Simulation summary

HSE06 at r²SCAN's lattice gives a complex of O on the As site and a Ga vacancy in zincblende GaAs (trigonal C_3v center, charge q = 0) (remark: another spin is lower in r2SCAN) an average O–Ga bond length (3 bonds of the defect O, 64-site supercell, single k-point) of 2.001 Å.